Calculated properties

MACE-MPA-0 (machine-learned potential) predicts that VZn3 (No. 221) has an enthalpy of formation of 0.0 eV atom⁻¹.
rigid-ion Morse (force field) gives θ-Al2O3 (No. 12) (-2% uniaxial strain along [001]) a strain energy of 2.764 meV/atom and a uniaxial stress (+ tensile, − compressive) of -4.955 GPa.